Ti6O2N in P42/mnm, No. 136 / r²SCAN (remark: doubtful: the cell is unstable against strain in DFT) / C11 -26.85 GPa / C12 524.0 GPa / C13 106.9 GPa / C33 406.6 GPa / C44 154.6 GPa
SnCd3Se4 in I-42m, No. 121 / PET-MAD-S 1.6 (machine-learned potential) / C11 51.18 GPa / C12 40.70 GPa / C13 40.71 GPa / C33 49.00 GPa / C44 -11.40 GPa / frequency of the highest optical mode at Γ in the computed cell 172.9 cm^-1
La2Ni2Ga in P4/mbm, No. 127 / PET-OMat-S (machine-learned potential) / C11 45.91 GPa / C12 79.88 GPa / C13 62.67 GPa / C33 102.7 GPa / C44 30.81 GPa
YNbSi in P4/nmm / PET-OMat-S (machine-learned potential) / C11 107.1 GPa / C12 111.9 GPa / C13 64.87 GPa / C33 160.1 GPa / C44 56.30 GPa
AgZnGa in I4mm, No. 107 / PET-OMAD-S (machine-learned potential) / C11 73.81 GPa / C12 85.33 GPa / C13 72.84 GPa / C33 166.5 GPa / C44 34.99 GPa
AuSn5Sb4 in I4/mmm, No. 139 / PET-OMAD-S (machine-learned potential) / C11 85.21 GPa / C12 59.56 GPa / C13 24.55 GPa / C33 132.4 GPa / C44 -4.06 GPa
Cs3Ag2Cl3Br2 in I4/mmm, No. 139 / PET-OMat-S (machine-learned potential) / C11 9.53 GPa / C12 25.52 GPa / C13 9.37 GPa / C33 30.78 GPa / C44 3.63 GPa
WO3 in P4/nmm, No. 129 / PET-OMat-S (machine-learned potential) (remark: doubtful: this method may have relaxed the cell to another structure than the given one) / C11 29.03 GPa / C12 -105.5 GPa / C13 281.5 GPa / C33 394.2 GPa / C44 85.01 GPa
Ba2PbNb2O8 in R-3m, No. 166 / MACE-MPA-0 (machine-learned potential) / C11 82.92 GPa / C12 35.91 GPa / C13 58.54 GPa / C33 164.3 GPa / C44 -9.42 GPa / frequency of the highest optical mode at Γ in the computed cell 845.6 cm^-1
Mg3Pd4Al2 in P-3m1, No. 164 / EAM (force field) / C11 157.0 GPa / C12 87.37 GPa / C13 69.68 GPa / C33 172.4 GPa / C44 12.52 GPa
hexagonal SrNiO3 in P63/mmc, No. 194 / PBEsol (remark: doubtful: the cell is unstable against strain in DFT) / C11 185.3 GPa / C12 63.56 GPa / C13 43.02 GPa / C33 265.6 GPa / C44 -18.74 GPa
K3LaBr6 in R-3, No. 148 / PET-OMat-S (machine-learned potential) / C11 14.82 GPa / C12 13.17 GPa / C13 7.85 GPa / C33 16.41 GPa / C44 -4.14 GPa
V4SbSe8 in F-43m, No. 216 / PET-OMat-S (machine-learned potential) / C11 55.60 GPa / C12 47.70 GPa / C44 -144.6 GPa
K2Na2OBr2 in I4/mmm, No. 139 / MACE-MPA-0 (machine-learned potential) / C11 30.85 GPa / C12 5.20 GPa / C13 12.34 GPa / C33 54.84 GPa / C44 -25.58 GPa / frequency of the highest optical mode at Γ in the computed cell 393.6 cm^-1
NaAg2AsO4 in I-42m, No. 121 / PBEsol / C11 79.21 GPa / C12 55.75 GPa / C13 67.13 GPa / C33 100.5 GPa / C44 -1.72 GPa
Pd2AuCu3 in P4/mmm / PET-OMAD-S (machine-learned potential) / C11 161.2 GPa / C12 172.9 GPa / C13 155.5 GPa / C33 198.4 GPa / C44 94.44 GPa
Pd3Cu4 in R-3 / SevenNet-0 (machine-learned potential) / C11 232.3 GPa / C12 131.1 GPa / C13 103.9 GPa / C33 257.3 GPa / C44 24.08 GPa
Cs2LiAlH6 in Fm-3m / HSE06 / C11 19.71 GPa / C12 29.16 GPa / C44 29.37 GPa
Ti3Fe2Ga in P4/mmm, No. 123 / SevenNet-0 (machine-learned potential) / C11 160.3 GPa / C12 111.6 GPa / C13 107.8 GPa / C33 121.0 GPa / C44 0.05 GPa
BaSrPtGe in R3m, No. 160 / SevenNet-l3i5 (machine-learned potential) / C11 49.22 GPa / C12 24.29 GPa / C13 0.02 GPa / C33 -0.06 GPa / C44 -0.06 GPa
Sc4RuZn in P4/mmm, No. 123 / SevenNet-0 (machine-learned potential) (remark: doubtful: it relaxed to a cell whose proportions differ from the given one's by over 8%) / C11 100.7 GPa / C12 76.18 GPa / C13 62.76 GPa / C33 63.44 GPa / C44 -13.35 GPa
Pt2PdTe6 in P-31m, No. 162 / SevenNet-0 (machine-learned potential) / C11 46.51 GPa / C12 45.27 GPa / C13 20.92 GPa / C33 28.99 GPa / C44 -3.68 GPa
PtNiAl2 in Fm-3m, No. 225 / MACE-MPA-0 (machine-learned potential) / C11 175.1 GPa / C12 180.8 GPa / C44 86.89 GPa
LaFe in R-3m / MACE-MPA-0 (machine-learned potential) / C11 49.45 GPa / C12 31.74 GPa / C13 14.80 GPa / C33 45.24 GPa / C44 1.97 GPa